Sr5Zn3 in I4/mcm / r2SCAN / magnetization M: 0.04 μB/atom
Rb2MnCl5 in I4mm / r2SCAN+U+rVV10 / magnetization M: 0.50 μB/atom